Pd5CuP2As2 in #42 was studied in r2SCAN+rVV10 (remark: doubtful: it includes the strain energy of another functional's geometry), where its E_mix (ref. Cu3PAs and Pd3PAs, both Pmm2) equals 12.35 meV atom⁻¹.

Within DFT-LDA, Pd2CuPAs in #25 (remark: doubtful: it includes the strain energy of another functional's geometry) is found to have an E_mix (ref. Cu3PAs and Pd3PAs, both Pmm2) of 21.10 meV atom⁻¹.